Compound  Symmetry  Method  Elastic tensor component C44 [GPa]  Elastic tensor component C55 [GPa]  Elastic tensor component C66 [GPa]
Ca₂BiNbO₆  Cmc2₁  r2SCAN  27.7  27.0  9.4